{"formula": "HP-clinoenstatite MgSiO₃", "case": "Sb_Si defect, 1 in every 12 substituted", "xc": "DFT (PBEsol)", "net spin magnetization integrated over the cell [Bohr magnetons]": 1, "largest single-site spin moment (m_max) [Bohr magnetons]": 0.201}